DFT results

InP:Tl (F-43m, [Tl] = 1.2×10²¹ cm⁻³, 6.25% of the In sublattice), periodic array of neutral dopants, at the undoped r2SCAN+rVV10 lattice by DFT-r2SCAN (remark: not checked against measurements) -> mean linear strain ε_lin if the fixed-cell constraint were released 0.133 %, linear lattice dilation per unit dopant density 1.08 Å³, calculated band gap change due to dopant-induced lattice strain alone -0.023 eV
α-cristobalite SiO2(101) with 4.9 single silanols per nm², band of the C-C stretch of CH bonded to two C and Hf (the lower in wavenumber of 2 such; 2 modes per cell) at the reacting site after the step O-Hf(C5H5)2Cl* + H2O → O-Hf(C5H5)2(OH)* + HCl (earlier: HfCp2Cl2 binds at O-H and loses Cl as HCl), 1.6 nm² cell by rev-vdW-DF2 (remark: the product may have lower forms) -> bond length averaged over the stretching bonds 1.421 Å